V6MoFe (Cmmm) was studied in LAK (remark: doubtful: it includes the strain energy of another functional's geometry), where its energy relative to the P4/mmm phase equals -3.50 meV/atom.
CoNi (R-3m) was studied in RPA@PBEsol (remark: doubtful: it includes the strain energy of another functional's geometry), where its energy relative to the P4/mmm phase equals -0.43 meV/atom.